DFT results

When Se2 Zr1 in Fm-3m, No. 225 is calculated with r2SCAN, the mean Fermi velocity is 3.387 10⁵ m/s.

When Ag1 Al1 Co1 in I4mm, No. 107 is calculated with r2SCAN, the mean Fermi velocity is 4.696 10⁵ m/s.

When WMn2Sn in Fm-3m is calculated with PBE, the mean Fermi velocity is 2.790 10⁵ m/s.

When AgGaOSe in R3m (on the lattice of AgGaOS) is calculated with PBE (remark: doubtful), the mean Fermi velocity is 4.610 10⁵ m/s.

When Ag1 Ti1 in P4/nmm, No. 129 (in the unit cell of TiCd) is calculated with r2SCAN (remark: doubtful), the mean Fermi velocity is 2.475 10⁵ m/s.

When Sb2 Si1 Zn1 in P4/mmm, No. 123 (in the unit cell of ZnSiBi2) is calculated with vdW-DF (remark: doubtful), the mean Fermi velocity is 8.592 10⁵ m/s.

We ran PBE on NiAs-type ScTe (biaxially strained by +2% in the (0001) plane) (remark: doubtful) and found that its mean Fermi velocity is 3.384 10⁵ m/s.

We ran WC on Lu1 Pd2 in I4/mmm, No. 139 (in the unit cell of LuAg2) (remark: doubtful) and found that its mean Fermi velocity is 4.141 10⁵ m/s.